According to DFT-PBEsol, orthorhombic calcium zirconate [Pnma, #62] has a maximum atomic displacement around the self-trapped electron of 0.000 Å.